DFT results

Crystal, Space group, Theory, Bulk modulus [GPa]
trigonal Mo₅WN₃, P3m1, DFT (PBEsol), 338
cubic SnAu₄Sc₄Ge₃, P4̄3m, PET-OMat-S (machine-learned potential), 91
cubic ZnPtHfMg, F4̄3m, BEEF-vdW, 118
LiC2N2Br, C2/m, PET-MAD-S 1.6 (machine-learned potential), 20
cubic SnPtScLi, F4̄3m, DFT (PBEsol), 117
tetragonal Y₂TeSe₃, P4̄m2, SevenNet-0 (machine-learned potential), 79
monoclinic V₂TaN, C2/m, MACE-MPA-0 (machine-learned potential), 184
orthorhombic Mg₄STe₃, Pmn2₁, PET-OMat-S (machine-learned potential), 39
TiNbGe, P-62m, DFT (PBEsol), 173
orthorhombic Al₃GaCo₄, Pmmm, PET-OMat-S (machine-learned potential), 175
rhombohedral CdPb₃Se₂Te₂, R3̄m, GFN1-xTB (tight binding), 71
trigonal SrLaKF₆, P3, HSE06 hybrid DFT, 56